Crystal; Symmetry; Theory; K_0 [GPa]
Ba2Mn2Co4Ni4Be3Si3As4; I4/mmm; r2SCAN; 104